{"compound": "gas-phase dissociative ionization e⁻ + AlMe(NH2)2 → AlMe(NH2) + NH2⁺ + 2 e⁻", "method": "r2SCAN-D4//ωB97X-D3(BJ)", "remark": "not checked against measurements", "thermochemical threshold energy at 0 K [eV]": 15.43}
{"compound": "amorphous InGaZnO_x (In/Ga/Zn molar ratio 2/1/1)", "system": "O atom (neighbours Zn at 1.96 Å (which has 4 O), Zn at 2.23 Å (5 O), In at 2.24 Å (4 O), In at 2.28 Å (6 O); 2.89 Å from the defect) at an O vacancy holding one H (charge +1; as H on metal; the missing O was bonded to 2 In and 1 Ga; nearest metals In at 2.1 Å, In at 2.4 Å, Zn at 2.6 Å, Ga at 2.7 Å and Zn at 3.1 Å)", "method": "LAK on r2SCAN geometries", "remark": "such values missed their lab check; a learned potential made the glass; the sign means little, as η is near 1", "quadrupole coupling C_Q of ¹⁷O [MHz]": -0.98, "field-gradient asymmetry η": 0.99}
{"compound": "tetragonal polymorph of ZrO2 (P42/nmc) with 3.12% of its cation sites taken by Mg and 3.12% by W", "system": "stress-free, one quasi-random Zr30MgWO64 cell", "method": "DFT (LDA)", "remark": "not checked against measurements", "mean optical permittivity": 5.58}
{"compound": "amorphous InGaZnO4 of low density (5.53 g/cm³)", "system": "O atom (bonded to 3 In and 1 Zn; 3.14 Å from the defect) at interstitial H (charge -1; as a hydroxyl; nearest metals Zn at 2.4 Å, Zn at 2.5 Å, Zn at 2.7 Å, In at 3.2 Å and Ga at 3.3 Å)", "method": "LAK on r2SCAN geometries", "remark": "such values missed their lab check; a learned potential made the glass; it may ionize in a larger cell; metals trap two of the electrons, and in HSE06 such forms are almost never as stable as charge +1; includes a lasting rearrangement of the glass", "quadrupole coupling C_Q of ¹⁷O [MHz]": -2.74}